DFT results

CFO adsorbed on Ru(0001) was studied in rev-vdW-DF2 (remark: some starts fell apart, so it may be short-lived), where its shortest O-Ru distance (adsorbate O, surface Ru) equals 2.18 Å, its shortest C-Ru distance (adsorbate C, surface Ru) equals 2.01 Å, its length of the O–C bond in the adsorbed state equals 1.25 Å and its length of the C–F bond in the adsorbed state equals 1.35 Å. Within vdW-DF2, H2O on unpassivated RuO2(110) (intact molecule, surface coverage 0.85 nm^-2) is found to have a shortest adsorbate–surface O–Ru distance of 2.25 Å.